| compound | space group | case | theory | result |
|---|---|---|---|---|
| Fe | I4/mmm, #139 | -3% biaxial strain parallel to (100), zero out-of-plane strain | MEAM (force field) | energy relative to the unstrained cell 33.59 meV/atom; mean in-plane stress, positive in tension -15.81 GPa |
| TiO2(B) | - | under biaxial strain of +3% in the (001) plane | GFN1-xTB (tight binding) | energy relative to the unstrained cell 15.66 meV/atom; mean in-plane stress, positive in tension 7.131 GPa |
| Ga3As2Sb | Cm, #8 | uniaxial [001] strain of -1.6% | DFT-PBE | energy relative to the unstrained cell 1.935 meV/atom; uniaxial stress, positive in tension -1.425 GPa |
| Tl4O3 | - | ultrathin sheet, both in-plane lattice constants changed by +2% | DFT-PBEsol | energy relative to the unstrained cell 1.819 meV/atom; mean in-plane stress, positive in tension 1.190 N/m |